HSEsol run on Bi2Sb4SeTe8 (C2/m) finished: calculated bandgap = 0.42 eV
r2SCAN+D3(BJ) run on TaSn4S7Se3 (P3m1), neutral Sn-on-Se antisite (site 2 of 3), 45-atom cell finished: avg. 1NN radial relaxation around the defect (+ outward, − inward) = 0.128 Å, largest displacement of a host atom = 0.907 Å